Task: estimate the SCAN result for Hf replacing Ta (HfTa) in tantalum disilicide in P3112 (1-in-9 replacement).
Answer: electronic density of states near the Fermi level (within about 0.4 eV) 0.271 states/eV per atom

Q: What does DFT (PBEsol) give for rutile osmium(IV) oxide?
A: The electronic density of states near the Fermi level (within about 0.4 eV) is 0.554 states/eV per atom, the Drude plasma energy ħω_p averaged over directions is 3.402 eV, the free-carrier plasma energy in the ab plane is 3.426 eV, the c-axis unscreened plasma energy is 3.353 eV, the product of resistivity and electron mean free path, averaged over directions is 15.44 10⁻¹⁶ Ω m² and the product of resistivity and electron mean free path in the ab plane is 15.22 10⁻¹⁶ Ω m².

Task: estimate the SCAN result for Zn replacing Pt (ZnPt) in SrPdPtAs2 in Cmme (1-in-6 replacement).
Answer: electronic density of states near the Fermi level (within about 0.4 eV) 0.415 states/eV per atom

Task: estimate the DFT (PBE) result for Ta2NbB2 in P4/mbm.
Answer: electronic density of states near the Fermi level (within about 0.4 eV) 0.296 states/eV per atom and enthalpy of mixing ΔH_mix from the P4/mbm end members Nb3B2 and Ta3B2 1.826 meV/atom

Task: estimate the LAK result for HfNbTi2O8 in Pmmm.
Answer: electronic density of states near the Fermi level (within about 0.4 eV) 0.369 states/eV per atom

Task: estimate the DFT (PBE) result for Zr replacing Ca (ZrCa) in CaCu5 in P6/mmm (1-in-6 replacement).
Answer: electronic density of states near the Fermi level (within about 0.4 eV) 0.430 states/eV per atom

Task: estimate the DFT (PBEsol) result for Fe substituting for Ni in Ni in Fm-3m (1 in 27).
Answer: electronic density of states near the Fermi level (within about 0.4 eV) 1.372 states/eV per atom, electron spin polarization in an energy window around EF -64.86 %, M_tot per cell 19.58 μB and maximum local spin moment 2.735 μB

Task: estimate the PBE+D3 result for In6N5P in P3m1.
Answer: electronic density of states near the Fermi level (within about 0.4 eV) 0.067 states/eV per atom

Task: estimate the r2SCAN meta-GGA result for Ag3Zn3Sn2 in Pmm2.
Answer: electronic density of states near the Fermi level (within about 0.4 eV) 0.278 states/eV per atom

Q: What does optB88-vdW give for ordered Sn0.125Ge0.875 in Amm2?
A: The electronic density of states near the Fermi level (within about 0.4 eV) is 0.060 states/eV per atom.

Q: What does DFT-LDA give for F substituting for C (4-fold site) in a sheet of Pb3SiC2 (1 in 8) (remark: doubtful)?
A: The electronic density of states near the Fermi level (within about 0.4 eV) is 0.283 states/eV per atom.

Q: What does DFT (PBE) give for SbTaS2Se2 in P-6m2?
A: The electronic density of states near the Fermi level (within about 0.4 eV) is 0.548 states/eV per atom.

Q: What does MS2 give for ordered YRe2Si0.5Ge0.5C in Amm2?
A: The electronic density of states near the Fermi level (within about 0.4 eV) is 0.526 states/eV per atom.

Task: estimate the WC result for a 2D slab of MoReS4 (biaxial strain ε∥ = +1.6%).
Answer: electronic density of states near the Fermi level (within about 0.4 eV) 0.458 states/eV per atom

Q: What does DFT-LDA give for AlCo in P4/mmm?
A: The electronic density of states near the Fermi level (within about 0.4 eV) is 0.411 states/eV per atom, the polycrystalline shear modulus in the Voigt-Reuss-Hill approximation is 123.5 GPa, the polycrystalline Young's modulus (Hill) is 309.2 GPa, the ν (Hill average) is 0.252, the polycrystalline longitudinal sound velocity is 7.562 km/s and the polycrystalline shear wave velocity is 4.356 km/s.
Experimentally, Co0.4989Al0.4989 (alloy, B2, Pm-3m) has a Young's modulus of 296 GPa (polycrystal, 298 K, piezoelectric ultrasonic composite oscillator).

Q: What does DFT (PBE) give for a neutral C vacancy (VC) in Si4GeC3 in P-43m (32-atom supercell)?
A: The electronic density of states near the Fermi level (within about 0.4 eV) is 0.047 states/eV per atom.

Task: estimate the revPBE result for CaCuPt4 in Cmmm.
Answer: electronic density of states near the Fermi level (within about 0.4 eV) 0.753 states/eV per atom and enthalpy of mixing ΔH_mix from the P6/mmm end members CaCu5 and CaPt5 -41.24 meV/atom

Q: What does DFT (PBE) give for Ge substituting for Al in Co2FeAl in P4/mmm (25% Ge)?
A: The electronic density of states near the Fermi level (within about 0.4 eV) is 0.491 states/eV per atom, the electron spin polarization in an energy window around EF is -18.95 %, the M_tot per cell is 20.76 μB and the maximum local spin moment is 2.845 μB.

Q: What does DFT (PBE) give for P substituting for B in Ni2B in I4/mcm (1 in 8)?
A: The electronic density of states near the Fermi level (within about 0.4 eV) is 0.569 states/eV per atom.

Task: estimate the r2SCAN meta-GGA result for Se replacing N (SeN) in Ti3CN2 in P-3m1 (1-in-8 replacement) (remark: doubtful: the average over energy may be far from the value at the Fermi level itself, and can even change the other way).
Answer: electronic density of states near the Fermi level (within about 0.4 eV) 0.363 states/eV per atom

Q: What does DFT (PBEsol) give for elemental tin in P63/mmc?
A: The electronic density of states near the Fermi level (within about 0.4 eV) is 0.101 states/eV per atom.

Q: What does PBE+D3(BJ) give for Al in Fm-3m?
A: The electronic density of states near the Fermi level (within about 0.4 eV) is 0.424 states/eV per atom.

Task: estimate the r2SCAN meta-GGA result for a neutral O vacancy (VO) in AuInO2 in R-3m (28-atom supercell).
Answer: electronic density of states near the Fermi level (within about 0.4 eV) 0.006 states/eV per atom

Task: estimate the PBE+D3(BJ) result for As replacing S (AsS) (site 1 of 2) in SnSTe in P3m1 (1-in-8 replacement).
Answer: electronic density of states near the Fermi level (within about 0.4 eV) 0.403 states/eV per atom